First-principles data

| formula | space group | case | method | remark | result |
|---|---|---|---|---|---|
| intermetallic La2AgAl7 | P-4m2, #115 | neutral vacant Al site (site 3 of 5), simulation box of 40 atoms | r²SCAN | - | density of states within about 0.4 eV of the Fermi level 0.302 states/eV per atom |
| intermetallic V2Ru2Ga(110) surface | Cmcm, #63 | 11.9 Å thin film | HSE06 | doubtful: it includes the strain energy of another functional's geometry | surface energy 2.97 J/m2 |
| TiSn3S7Te | P3m1 | Cl substituting for S (site 2 of 7), 1 in 21 | HSE06+D3(BJ) | - | substitution energy 0.25 eV |
| U2PN2 | P-3m1 | (10-11) surface, 8.7 Å film | PBEsol+SOC | doubtful | net magnetic moment 0.40 μB/atom |
| WRu6Al5 | Cmmm | neutral Al vacancy (site 3 of 3), 36-atom cell | HSE06 | - | density of states within about 0.4 eV of the Fermi level 0.468 states/eV per atom |
| palladium iron chloride (PdFeCl4) | I-4, #82 | neutral vacant Pd site, 24-atom supercell, elemental reference states | PBEsol | - | formation energy 0.15 eV |
| D019 Co3Mo | P6_3/mmc, #194 | - | r²SCAN+rVV10 | - | density of states within about 0.4 eV of the Fermi level 0.710 states/eV per atom; spin polarisation near the Fermi level 1.02 %; largest spin moment on one atom 0.825 μB |
| scandium tantalum niobium carbide (Sc3Ta2NbC6) | C2/m, #12 | (010) surface, 9.5 Å thin film | r²SCAN | - | surface energy 3.21 J/m2 |
| gallium tantalum oxide (GaTaO4) | Pnc2, #30 | neutral vacant Ta site, simulation box of 24 atoms | r²SCAN | - | net spin moment of the cell 5 μB; largest spin moment on one atom 0.962 μB |
| sodium indium selenide (NaInSe2) | R-3m, #166 | (11-20) surface, 4.0 Å thin film | PBEsol | - | surface energy 0.25 J/m2 |
| intermetallic Pd2NiAu | P4/mmm, #123 | - | GAM | - | net magnetic moment 0.33 μB/atom |
| Mo2CoRh3Cu2 | C222 | - | LDA | doubtful: it includes the strain energy of another functional's geometry | formation energy -0.07 eV/atom |
| 1T-PtSe2 | - | substitutional Au impurity at the Pt site, 1/9 substitution | r²SCAN+rVV10 | - | density of states within about 0.4 eV of the Fermi level 0.293 states/eV per atom |
| sodium silver chloride (Na4AgCl5) | R-3m, #166 | (11-20) surface, 7.9 Å thin film | HSE12 | - | electron affinity 1.94 eV |
| NaPdO6I | P312 | - | PBEsol+DMFT | - | largest lasting moment of a d shell in the paramagnet 0.000 μB; largest instantaneous moment of a d shell 1.105 μB |
| scandium palladium silicide (Sc6PdSi2) | P-62m, #189 | (10-10) surface, 6.3 Å thin film | PBEsol | - | calculated band gap 0.00 eV |
| lanthanum iridium indium arsenide (La2Ir4InAs3) | P-4m2, #115 | substitutional Ge impurity at the As site (8-fold site), 1/12 substitution | PBEsol | - | substitution energy -0.05 eV |
| In2AlN3 | P-3m1 | (10-10) surface, 5.4 Å film | r²SCAN | - | mean distance to the nearest neighbour 2.061 Å; distance between the film's outermost nuclei 4.611 Å; shortest distance between two atoms 1.906 Å |
| intermetallic TaCo3 | I4/mmm, #139 | - | PBEsol | - | density of states within about 0.2 eV of the Fermi level 1.093 states/eV per atom; mean Fermi velocity 2.435 10⁵ m/s; spin polarisation near the Fermi level -31.57 %; largest spin moment on one atom 0.898 μB |
| 2H-SnS2 | P-3m1 | Li substituting for Sn, 1 in 9 | rVV10 | doubtful | substitution energy 1.65 eV |
| AsAuTe | C2/m, #12 | - | PBEsol | - | formation energy 0.02 eV/atom |
| tin germanide (SnGe13) | R3m, #160 | neutral vacant Ge site (site 13 of 13), simulation box of 42 atoms | PBEsol | doubtful: it relaxed to a cell whose proportions differ from the given one's by over 8% | net spin moment of the cell 0.299 μB; largest spin moment on one atom 0.024 μB |
| CaMnF6 | C2/m | (010) surface, 8.6 Å film | r²SCAN | - | ionization energy 7.97 eV |
| BaRh3Zn2 | P6/mmm | - | HSE06 | - | calculated band gap 0.00 eV |
| gold indium antimonide (AuInSb) | P3m1, #156 | - | PET-OMAD-S (machine-learned potential) | - | lowest optical phonon at the zone centre (negative if imaginary) 93.12 cm⁻¹ |
| AlCo3Ge2Ti2W | Pm, #6 | - | LDA | doubtful: it includes the strain energy of another functional's geometry | formation energy -0.39 eV/atom |
| calcium manganese germanide (Ca2MnGe2) | C2/m, #12 | neutral interstitial H, simulation box of 30 atoms | PBEsol | - | largest shift of a host atom 0.124 Å |
| barium nickel germanide (BaNi3Ge2) | P6_3/mmc, #194 | neutral vacant Ni site (12-fold site), 36-atom supercell, elemental reference states | SevenNet-0 (machine-learned potential) | - | formation energy 0.91 eV |
| Mg3Ag4Al | R-3m | neutral Mg-on-Al antisite, 32-atom cell, from the pure elements | PET-OMAD-S (machine-learned potential) | - | formation energy -0.16 eV |
| intermetallic Fe2Ir(001) surface | Cmcm, #63 | 8.0 Å thin film | PBEsol | not the ground state; doubtful | calculated band gap 0.00 eV |
| trirutile O6Ta2V | - | substitutional C impurity at the O site (site 1 of 2), 1/24 substitution | r²SCAN | not the ground state | substitution energy 5.97 eV |
| As2O6Sr(10-11) surface | P6_3/mcm, #193 | 7.9 Å thin film | r²SCAN | - | surface energy 0.80 J/m2 |